Calculated properties

| compound | space group | case | theory | result |
|---|---|---|---|---|
| CaRhIrSn2 | P4/nmm | - | r2SCAN meta-GGA | electric field gradient V_zz at Ca 1.05 ×10²¹ V/m²; electric field gradient asymmetry η at the calcium nucleus 0.00; magnitude of the Ca quadrupole coupling constant 1.04 MHz; position of the highest-frequency peak in the calcium NQR spectrum 0.222 MHz; electric field gradient V_zz at Rh 3.37 ×10²¹ V/m²; electric field gradient asymmetry η at the rhodium nucleus 0.00 |
| rhombohedral Li3Y3PuSe8 | R-3m | - | r²SCAN+rVV10 | magnetic moment per atom 0.00 μ_B/atom |
| tetragonal MnIrAl2 | I4/mmm | recoil-free γ-ray resonance absorption by iridium-193 | r2SCAN meta-GGA | isomeric shift of iridium referred to Ir metal 0.29 mm/s |
| V3MoFe2 | P4/mmm | - | r2SCAN meta-GGA | local magnetic moment on Mo 0.41 Bohr magnetons; local magnetic moment on Fe 2.50 Bohr magnetons |